PBEsol gives rhombohedral IrPt₂Sn₄ [R3̄m, #166] a bulk modulus B of 132 GPa.

PBEsol predicts that the (110) face of tetragonal CrIr₂Zn [P4/mmm, #123] (3.8 Å thick) has a density of electronic states g(E) within roughly 0.2 eV on either side of the Fermi level of 1.178 states/eV per atom.

AM05 gives the P_C defect in tetragonal CsCuC₂ [P4₂/mmc, #131] (1 of 16 replaced) a calculated maximum gap around the Fermi energy of 1.394 eV and a calculated HOMO-LUMO energy gap ΔEHL of 0.000 eV.

LDA gives the (100) face of tetragonal MoRh₂Co [I4/mmm, #139] (3.8 Å thick) a net spin moment of 0.41 μB per atom.